Calculated properties

| crystal | system | functional | remark | Δ_rE relative to the infinitely separated molecule and glass, negative if exoergic [eV] |
|---|---|---|---|---|
| Si28B6P4O75 model of BPSG with three B and two P for every 14 Si | reaction P=O + HCl → P(Cl)-OH of one molecule with one P=O bond, lowest among the bonds of this kind examined | rev-vdW-DF2 on r2SCAN+rVV10 geometries | the same calculation in r2SCAN+rVV10 missed its lab check on reaction energies; the glass is a bond-switching model | 0.26 |